DFT results

crystal  space group  measured  method  remark  result
YbBe2As2  P-3m1  -  r²SCAN  -  volume 17.2 Å3/atom
Ta3C2N  P6_3/mmc  -  r²SCAN  -  formation enthalpy -0.89 eV atom⁻¹
zinc-blende beryllium sulphide  -  density = 2.36 g/cm³ (ZnS type), cohesive energy = 199.7 kcal/mol  r2SCAN+rVV10  -  crystal density 2.38 g cm⁻³; ΔE vs. competing phases -1237 meV per atom; cohesion energy 4.72 eV atom⁻¹
olivine-type Mn2SiS4  Pnma  -  r²SCAN  -  formation enthalpy -0.97 eV atom⁻¹
NbVB4  P6/mmm  -  r²SCAN  -  formation enthalpy -0.75 eV atom⁻¹
Li2AgAuS2  C2/c  -  PBEsol  -  formation enthalpy -0.71 eV atom⁻¹
Na5AuO2Te  P4/mmm  -  r²SCAN  -  calculated energy gap 1.76 eV
TlNbF6  R-3  -  r2SCAN+rVV10  -  net magnetic moment μ 0.00 μ_B/atom
CaPt2AuGe  P4/nmm  -  PBE  -  volume 19.6 Å3/atom
BaCo2As2  I4/mmm  -  PBEsol  -  formation enthalpy -0.66 eV atom⁻¹
BaGaAlTe4  P4/nbm  -  r2SCAN+rVV10  -  formation enthalpy -1.00 eV atom⁻¹
CaPb2As2  R-3m  -  r2SCAN+rVV10  -  formation enthalpy -0.65 eV atom⁻¹
potassium tetrabromomercurate (K2HgBr4)  Fd-3m  K2HgBr4 (phase not stated): formation enthalpy = -963.6 kJ/mol  r²SCAN  -  formation enthalpy -1.34 eV atom⁻¹
CuMn4Ti3O12  P1  -  r²SCAN  the magnetic order is undecided  highest magnetic moment on any atom 4.00 μ_B; spontaneous magnetization 0.00 T; magnitude of the spin polarisation P at the Fermi energy 0.0 %; energy of the lowest non-ferromagnetic order relative to the ferromagnetic state -32.3 meV per magnetic atom
CsRbAu2  Fm-3m  -  PBE  -  volume 39.5 Å3/atom
Hf3Pt  Pm-3n  -  PBE  -  crystal density 15.32 g cm⁻³; ΔE vs. competing phases 42 meV per atom; cohesion energy 6.71 eV atom⁻¹; DOS(EF) 1.27 per eV per atom
VMoNF5  Pc  -  r2SCAN+rVV10  -  crystal density 4.13 g cm⁻³; ΔE vs. competing phases 81 meV per atom; cohesion energy 5.03 eV atom⁻¹
Ti3RhC2  P6_3/mmc  -  r²SCAN  -  crystal density 6.32 g cm⁻³; ΔE vs. competing phases 41 meV per atom; cohesion energy 6.68 eV atom⁻¹; DOS(EF) 0.31 per eV per atom
BF3  P3121  BF3 (phase not stated): density = 1.87 g/cm³ (143 K, solid, relative density)  r2SCAN+D4  -  crystal density 2.20 g cm⁻³
K3MgH5  I4/mcm  -  r2SCAN+rVV10  -  net magnetic moment μ 0.00 μ_B/atom
NaCuZrS3  Cmcm  -  PBE  -  formation enthalpy -1.22 eV atom⁻¹
EuTl3  P6_3/mmc  -  r²SCAN  -  formation enthalpy -0.25 eV atom⁻¹
Sc2Co2Ga  Immm  -  r²SCAN  -  volume 15.7 Å3/atom
La2GeTe  R-3m  -  HSE06  -  calculated energy gap 0.00 eV
CsLiF2  P4/nmm  -  r2SCAN+rVV10  -  formation enthalpy -3.02 eV atom⁻¹
LiAuS2  P-1  -  r²SCAN  -  volume 19.4 Å3/atom
Co2TeO6  P312  -  r2SCAN+U  -  formation enthalpy -1.12 eV atom⁻¹
MgAg2Sn  Pmma  -  PBE  -  B0 65 GPa
Li2AgGe  R-3m  -  r²SCAN  -  crystal density 5.31 g cm⁻³; ΔE vs. competing phases -34 meV per atom; cohesion energy 2.80 eV atom⁻¹; DOS(EF) 0.14 per eV per atom
potassium triborate (KB3O5)  C2  -  HSE06  -  calculated smallest direct band-gap energy Eg,dir 6.73 eV; crystal density 2.27 g cm⁻³
ScZn3P3  R3m  -  r2SCAN+rVV10  -  crystal density 4.40 g cm⁻³; ΔE vs. competing phases 13 meV per atom; cohesion energy 3.50 eV atom⁻¹
CaNi2MnO6  C2  -  r²SCAN  -  formation enthalpy -1.84 eV atom⁻¹